Calculated properties

Within transition-state theory on rev-vdW-DF2//r2SCAN+rVV10, the reaction [C2H5O]* + HfCl4 → Cl* + [C2H5O]HfCl3 at a full inhibitor layer of ethanol (bound by EtOH → C2H5O* + ½ H2; 6.7 per nm²), less one molecule per cell, on pristine TiN(100) (1.78 nm² cell, gas at 10 Pa) (remark: not checked against measurements; from a constrained structure, not a true saddle; in the adsorbed product the ligand only bridges to the surface; the constraint may raise the top; the products lie above the transition state; with estimated vibrations) is found to have a log10 of the site-normalized net reaction rate in s⁻¹ at 150 °C, with competing channels neglected of -2.4, a log10 of the site-normalized net reaction rate in s⁻¹ at 250 °C, with competing channels neglected of -2.2 and a log10 of the site-normalized net reaction rate in s⁻¹ at 350 °C, with competing channels neglected of -2.0.